Ta4InC2S [P-6m2] | r2SCAN meta-GGA | energy of formation -0.64 eV/atom